DFT results

[transition-state theory on HSE06-D3(BJ)//r²SCAN+rVV10] amorphous HfO₂ with 6.7 OH per 100 Å² of surface, reaction [C3H4F3S]* + HfCl4 → Cl* + [C3H4F3S]HfCl3 at a full inhibitor layer of CF3C2H4SH (bound by CF3C2H4SH + OH* → C3H4SF3* + H2O; 3.3 per nm²), 1.19 nm² cell, gas at 10 Pa (remark: not checked against measurements; from a constrained structure, not a true saddle; in the adsorbed product the ligand only bridges to the surface; one patch of a glass that a learned potential made; the constraint may raise the top; the products lie above the transition state; the separated products may be too high; with estimated vibrations): log10(r_net / s⁻¹) per site at 150 °C, competing reactions neglected = 1.1, log10(r_net / s⁻¹) per site at 250 °C, competing reactions neglected = 3.4, log10(r_net / s⁻¹) per site at 350 °C, competing reactions neglected = 3.3